Simulation summary

With PBEsol+DMFT, we obtain for Mn substituting for Cu in CuAlTe2 (I-42d) (1 in 8) a largest screened d-shell local moment in the paramagnetic phase of 3.848 μ_B and a maximum instantaneous local moment of a d shell of 3.893 μ_B.

Calculations on triclinic Sn4GeSi7 (P1) with GGA-PBEsol yield a DOS within ~0.4 eV of EF of 0.109 states/eV per atom.

Calculations on the Te_Cu defect (site 2 of 2) in orthorhombic BaCu3O4 (Cmmm) (1 in 12) with HSE (remark: doubtful) yield a calculated largest Eg near the Fermi energy of 1.255 eV, a calculated HOMO-LUMO gap of 0.155 eV, a net magnetic moment of the simulation cell (spin only) of 5 μ_B and a largest atomic spin magnetic moment of 0.661 μ_B.

Calculations on a neutral O vacancy (6-fold site) in Ba2PbRuO6 (I4/m) (30-atom cell) with HSE yield a net magnetic moment of the simulation cell (spin only) of 9.058 μ_B and a largest atomic spin magnetic moment of 1.875 μ_B.

Calculations on the (100) surface of Hf5C4N (C2/m) (18.7 Å film) with HSE (remark: doubtful: it includes the strain energy of another functional's geometry) yield a surface energy of 4.39 J m-2.

With GGA-PBEsol, we obtain for the neutral Zn_Pt defect in rhombohedral SrPtCuZn (R3m) (32-atom cell, from the pure elements) a defect formation enthalpy ΔHf of 1.11 eV.

With r²SCAN, we obtain for a neutral O vacancy (site 2 of 3) in VIrO5 (C2/c) (28-atom cell, from the pure elements) a defect formation enthalpy ΔHf of 3.44 eV.

With GGA-PBEsol, we obtain for an orthorhombic MnCr2TaO8(010) slab (Cmmm) (9.6 Å film) (remark: not the ground state) a DOS within ~0.2 eV of EF of 0.413 states/eV per atom, a spin polarization near EF of 76.10 % and a largest atomic spin magnetic moment of 2.720 μ_B.

With r²SCAN, we obtain for a cubic PoSe3(001) slab (Im-3m) (8.8 Å film) a DOS within ~0.2 eV of EF of 0.661 states/eV per atom.

With r²SCAN, we obtain for the Ba_Cs defect (site 1 of 2) in tetragonal Cs3ReO4 (I-42m) (1 in 12) (remark: doubtful: two programs disagree under PBEsol) a ΔE_sub of -0.20 eV.

With r2SCAN+SOC, we obtain for an orthorhombic Rb2PtTe2(100) slab (Immm) (8.0 Å film) a work function Φ of 3.33 eV.

With r2SCAN+rVV10, we obtain for trigonal Sn2PtSe6 (P-31m) a direction-averaged hole mass mh (harmonic mean) of 0.377 mₑ.

Calculations on a tetragonal SrCaSb(100) slab (I4/mmm) (9.7 Å film) with HSE yield an EA of 2.31 eV.

With r²SCAN, we obtain for the Al_Ge defect in a sheet of germanium selenide (11.1% Al) (remark: doubtful) a net magnetic moment of the simulation cell (spin only) of 0.500 μ_B and a largest atomic spin magnetic moment of 0.033 μ_B.

Calculations on rhombohedral Ca3GeN3 (R-3) with LDA yield a direction-averaged hole mass mh (harmonic mean) of 1.285 mₑ.

Calculations on a (100) film of CaZn2AlSi (about 12 Å thick ({100} on the underlying tetragonal axes), with Ba for the outermost Ca) with HSEsol+SOC yield a work function Φ of 3.34 eV.

With HSE, we obtain for a cubic Sr2AuSb(110) slab (Fm-3m) (5.5 Å film) an average nearest-neighbour interatomic distance of 3.242 angstrom, a slab thickness between the outermost nuclei of 2.757 angstrom and a minimum nearest-neighbour distance of 3.196 angstrom.

With HISS, we obtain for a sheet of monoclinic ordered WS1.5Te0.5 (Cm) (2 layers) a calculated band gap Eg of 1.03 eV.

With GGA-PBEsol, we obtain for the (11-20) surface of PdNiSn2 (P-3m1) (8.0 Å film) a calculated band gap Eg of 0.00 eV.

With LAK, we obtain for Sc3BiSe4TeS (Cm) (remark: doubtful: it includes the strain energy of another functional's geometry) an enthalpy of mixing ΔH_mix from the C2/m end members Bi4Se4TeS and Sc4Se4TeS of 6.028 meV per atom.

Calculations on the Sn_Sb defect in hexagonal NaGeSb (P6_3mc) (1 in 8) with MACE-MPA-0 (machine-learned potential) yield a ΔE_sub of 0.33 eV.

With r²SCAN, we obtain for trigonal Li2Mn2TiSe6 (P-31m) a DOS within ~0.4 eV of EF of 0.363 states/eV per atom, a spin polarization near EF of 93.77 % and a largest atomic spin magnetic moment of 3.941 μ_B.

Calculations on the Y_Ti defect in Ti2AlC MAX phase (P6_3/mmc) (1 in 16) with r²SCAN yield a DOS within ~0.4 eV of EF of 0.404 states/eV per atom.

With r²SCAN, we obtain for monoclinic CsThS2F (P2_1/m) (remark: doubtful) a direction-averaged hole mass mh (harmonic mean) of 2.526 mₑ.

With GGA-PBEsol, we obtain for orthorhombic W2Ru2Cu3Ni (Fmmm) a bulk modulus K of 258 GPa.

With rev-vdW-DF2, we obtain for a tetragonal Zr4PtGa(100) slab (I422) (13.3 Å film) a DOS within ~0.2 eV of EF of 1.167 states/eV per atom.

Calculations on triclinic CuCo2As2O8 (P-1) with CHGNet 0.3.0 (machine-learned potential) (remark: without LO-TO splitting) yield a highest-frequency Γ mode without LO–TO splitting of 713 cm-1.

With r²SCAN, we obtain for rhombohedral BaRhZn2 (R3m) a DOS within ~0.2 eV of EF of 0.476 states/eV per atom, a mean carrier speed at the Fermi energy of 4.317 10⁵ m/s, a polycrystalline shear modulus in the Voigt-Reuss-Hill approximation of 18.37 GPa, a Hill Young's modulus EH of 49.75 GPa, an elastic stiffness coefficient c11 of 108.0 GPa and an elastic stiffness coefficient c12 of 63.11 GPa.

Calculations on Nb substituting for V in VP2O7 (C2/c) (1 in 4) with GGA-PBEsol yield a net magnetic moment of the simulation cell (spin only) of 4 μ_B and a largest atomic spin magnetic moment of 0.826 μ_B.

Calculations on AgCuGa2Te2Se2 (C2) with SevenNet-0 (machine-learned potential) yield a volume per atom of 27.0 Å³/atom.

With HSE, we obtain for an O3-LiMoO2(10-10) slab (4.8 Å film) a DOS within ~0.2 eV of EF of 0.168 states/eV per atom.

With r²SCAN, we obtain for the neutral V_Ti defect (site 1 of 4) in monoclinic ZrNbTi6Si8 (P2/m) (32-atom cell, from the pure elements) a defect formation enthalpy ΔHf of 1.96 eV.